(001)-oriented r-Al₂Ti surface, 12.2 Å thick film; PBE; ⟨d_NN⟩ 2.734 Å; slab thickness between the outermost nuclei 10.34 Å; minimum interatomic distance 2.695 Å
MoSTe (space group Cm), 2D sheet, 3 ML; rVV10; ⟨d_NN⟩ 2.536 Å; separation of the outermost nuclei along the surface normal 17.60 Å; average interlayer distance d 6.869 Å
(100)-oriented rutile TiO₂ surface, 9.2 Å thick film; PBEsol; ⟨d_NN⟩ 1.843 Å; slab thickness between the outermost nuclei 8.792 Å; minimum interatomic distance 1.823 Å
CrWSn₂S₈ (space group Pmm2), 2D sheet, 2 ML; rev-vdW-DF2; ⟨d_NN⟩ 2.299 Å; separation of the outermost nuclei along the surface normal 17.19 Å; average interlayer distance d 8.082 Å